DFT results

r²SCAN+rVV10 with HSE06 band edges gives the CuAu-type NbIr(100)/tetragonal Ba2SnO4(001) contact (remark: this method failed a lab check: a barrier's change between two metals on one substrate) an electron barrier of 0.14 eV and a hole barrier of 4.28 eV.
r²SCAN+rVV10 predicts that the hexagonal Tb(0001)/cubic PbSe(100) interface has a shortest distance across of 2.85 Å and an interface dipole of -1.01 eV.
r²SCAN+rVV10 with HSE06 band edges gives cubic GaP(110) with a monoclinic BiO2(100) overlayer a valence offset (film less substrate) of -1.09 eV and a conduction offset (film less substrate) of -0.99 eV.
r²SCAN with HSE06's opening gives amorphous SiO2/largely crystalline HfO2 with a mixed oxide layer of 75% Sn and 25% Nb (remark: a learned potential made the glass) a computed slab gap of 3.806 eV.
r²SCAN+rVV10 gives the tetragonal TaTe4(110)/cubic La2O3(110) interface a shortest distance across of 1.99 Å and an interface dipole of 0.38 eV.
r²SCAN+rVV10 with HSE06 band edges predicts that cubic Ge(100) with a cubic CoAl2O4(100) overlayer has a valence offset (film less substrate) of -2.11 eV and a conduction offset (film less substrate) of 2.31 eV.
r²SCAN+rVV10 predicts that the hexagonal WS2(0001)/chalcopyrite AgGaTe2(103) interface has a work of separation of 0.23 J/m², a shortest distance across of 2.69 Å and an interface dipole of -0.26 eV.
HSE06+SOC gives Al0.375Ga0.625As0.875Sb0.125/Ge on Ge(110) a hole barrier from the first layer into the second of -0.545 eV, a computed first layer's gap of 1.541 eV and a computed second layer's gap of 0.716 eV.